{"compound": "Rh2Pt7", "space_group": "P-31m", "system": "(10-10) surface, 8.2 Å film", "method": "r2SCAN", "work function [eV]": 5.15}
{"compound": "CaAl4", "space_group": "I4/mmm", "system": "(100) surface, 4.3 Å film", "method": "HISS", "work function [eV]": 3.94}
{"compound": "PtRhScMg(110) slab", "space_group": "F-43m, #216", "system": "6.7 Å slab", "method": "r2SCAN", "work function [eV]": 4.18}
{"compound": "In2Ca2Sr2N(110) slab", "space_group": "I41/amd, #141", "system": "5.5 Å slab", "method": "r²SCAN+D3(BJ)-ATM", "work function [eV]": 2.76}
{"compound": "Co2Ir2Ru", "system": "(0001) surface slab, ~10 Å thick, indexed on the ordered crystal's axes", "method": "HSE06", "remark": "doubtful", "work function [eV]": 5.58}
{"compound": "Ni2Pt3Co3(100) slab", "space_group": "Immm, #71", "system": "5.4 Å slab", "method": "PBEsol", "work function [eV]": 5.10}
{"compound": "Al2PtCa(11-20) slab", "space_group": "R3m, #160", "system": "8.6 Å slab", "method": "LDA", "work function [eV]": 4.03}
{"compound": "Al3CuIr2Ru2(11-20) slab", "space_group": "R-3m, #166", "system": "8.4 Å slab", "method": "r2SCAN", "work function [eV]": 4.91}
{"compound": "Nb2FeS6", "system": "2D sheet", "method": "r2SCAN", "work function [eV]": 5.60}
{"compound": "Mg2Rh3In", "space_group": "Cmmm", "system": "(100) surface, 11.0 Å film", "method": "PBEsol", "work function [eV]": 4.44}
{"compound": "ScSbSe3", "system": "germanium at the antimony position in a sheet, site fraction 1/4", "method": "PBEsol", "remark": "doubtful", "work function [eV]": 5.70}
{"compound": "SrPd2P4", "space_group": "I4/mmm", "system": "(100) surface, 10.3 Å film", "method": "PBEsol", "remark": "doubtful", "work function [eV]": 4.53}